In-Ga-O in the amorphous phase (In:Ga at. ratio 2:1), In atom (bonded to 6 O; 3.44 Å from the defect) at an O vacancy holding one H (charge +1; as H on metal; the missing O was bonded to 2 In and 1 Ga; nearest metals In at 2.0 Å, In at 2.1 Å, Ga at 2.8 Å, In at 3.1 Å and Ga at 3.2 Å) / HSE06 on r2SCAN geometries (remark: such values missed their lab check, which had only other elements; a learned potential made the glass; includes a lasting rearrangement of the glass) / quadrupole coupling constant C_Q of ¹¹⁵In: 158 MHz
H interstitial in amorphous In-Zn-O (In:Zn = 5:1), average of 13 sites, each coordinated by 2 In / HSE (remark: a learned potential made the glass; not checked against measurements; in r2SCAN it would probably ionise first at some sites; a larger cell would probably lower r2SCAN's barrier at some sites) / minimum single-hop migration barrier of H among metal sites, q = -1: 0.86 eV
a 6-atom Ru cluster on Si(111), with one CH3 on each top Si atom, lowest form found, unreacted with the surface / rev-vdW-DF2 (remark: the same calculation in r2SCAN+rVV10 missed its lab check) / E_f/atom, referenced to the bulk metal: 3.12 eV / Eb/n relative to isolated gas-phase atoms (positive = bound): 4.04 eV
electron ionization of gaseous SiF(OH) with neutral loss of SiF to leave OH⁺ and 2 free electrons / PBE0-D3(BJ)//ωB97X-D3(BJ) (remark: not checked against measurements) / thermochemical threshold at 0 K: 18.28 eV
HfO2:Y (12.5 cat%) in the monoclinic P21/c phase with compensating V_O on 3.12% of sites, relaxed lattice parameters and positions (zero stress), one Hf28Y4O62 SQS, no configurational averaging / GGA-PBEsol / mean static relative permittivity at constant strain: 18.0 / lowest principal static dielectric constant at constant strain: 15.5 / intermediate principal value of the clamped static dielectric tensor: 18.3 / largest principal static dielectric constant at fixed strain: 20.0
single gas-phase pair of neutral Cs and Tl atoms, most stable electronic state found within the spin-unrestricted approach / scalar-relativistic r2SCAN / number of excess majority-spin electrons at a distance of 1.6 Å: 2 / number of excess majority-spin electrons at a distance of 1.8 Å: 2 / number of excess majority-spin electrons at a distance of 2 Å: 2 / number of excess majority-spin electrons at a distance of 2.2 Å: 2 / number of excess majority-spin electrons at a distance of 2.4 Å: 2 / number of excess majority-spin electrons at a distance of 2.6 Å: 2
gaseous [VH4]2 / r2SCAN-D4//PBE0-D3(BJ) (remark: a species has a lower, rearranged form) / energy of the broken-symmetry singlet relative to the triplet: 43.7 kJ mol⁻¹
Y-doped wurtzite GaN with Y on 8.33% of cation sites, (0001)-oriented film at 0% biaxial strain, single Ga44Y4N48 special quasirandom structure / r²SCAN (remark: not checked against measurements) / κ⊥ (static, perpendicular to c, fixed strain): 10.19 / εzz (static, z ∥ c) at constant strain: 11.67
gas-phase ion-pair formation e⁻ + 1-C6H12 → CH3CH2CHCH2CHCH2⁺ + H⁻ + e⁻, parent molecule: 1-hexene / CCSD(T)//ωB97X-D3(BJ) (remark: not checked against measurements) / thermochemical threshold at 0 K: 10.23 eV
hydroxylated monoclinic HfO2(-111) slab carrying 2.3 bridging and 2.3 terminal OH groups per square nanometer, gain peak (mostly the bend of CH bonded to two C; the highest in wavenumber of 3 such) in the infrared difference spectrum (after less before, reacting groups only, field normal to the surface, 20 cm-1 line width) of the step OH* + aniline → NHPh* + H2O, lateral cell size 1.3 nm² / r2SCAN+rVV10 (remark: not checked against measurements; the product may have lower forms) / increase in infrared intensity per cell (equivalent single line of the same height): 17 km/mol
wurtzite Al0.75Sc0.25N alloyed with Ca and Zr at 2.08% and 2.08% of the cation sites, respectively, fully relaxed, one Al34Sc12ZrCaN48 SQS, lowest unconstrained polarization switching pathway found for 48 f.u. / r²SCAN (remark: not checked against measurements) / energy barrier for polarization reversal: 71.6 meV per formula unit
zinc blende Ga0.75Sc0.25N with Lu on 16.7% of the cation sites, stress-free, one quasi-random Ga28Sc12Lu8N48 cell / r²SCAN (remark: not checked against measurements) / energy referenced to the wurtzite polymorph: 74.5 meV per formula unit